PBEsol ΔSCF on r2SCAN+rVV10 geometries predicts that a surface Mo atom (bonded to 10 Mo, and to O and C of the adsorbate; level with the adsorbate-free surface's top heavy atom; one of 3 alike) beside intact adsorbed tricarbonyl(2,3-dimethylbutadiene)ruthenium on bare Mo(110) (coverage 0.89 per nm²) (remark: its lab check passed, but had no case like this; at best metastable, as a reacted form is lower) has a Mo 3d5/2 BE (vs. E$_F$, one-point calibration to experiment) of 227.84 eV and a Mo 3d5/2 core-level shift with respect to the substrate line of -0.06 eV.